Computed values

* SnTiHfS6 (P3m1), neutral v_S (site 1 of 6), pure-element reservoirs, 36-atom supercell: r²SCAN+D3(BJ) energy of formation 2.42 eV
* Al5GaP6 (R3), Pb_Al (site 2 of 3), 1 out of 20: r²SCAN+rVV10 (remark: doubtful: the moment doesn't fit the electron count, so bands are partly filled on this k-mesh) M_tot per cell 0.775 μ_B, largest atomic spin magnetic moment 0.082 μ_B
* BiSO (I4/mmm), neutral Bi vacancy, 30-atom cell, from the pure elements: r²SCAN+D3(BJ) energy of formation 3.60 eV
* AlRuMo (I4mm): r²SCAN+SOC cell volume per atom 14.2 A^3/atom